tetragonal MgSi5P2 in P-4m2, #115, neutral magnesium vacancy (VMg), under magnesium-rich conditions by DFT-r2SCAN → defect formation energy 2.78 eV
monoclinic Si9O2N6 in P2_1, #4, neutral nitrogen vacancy (VN), under nitrogen-rich conditions by DFT-r2SCAN → defect formation energy 5.26 eV
rhombohedral Al2TiV3O8 in R-3m, #166, neutral oxygen vacancy (Vac_O), under oxygen-rich conditions by DFT-r2SCAN → defect formation energy 5.97 eV
BiReO4 in Cmcm, neutral O vacancy, O-rich by DFT-r2SCAN → defect formation energy 4.28 eV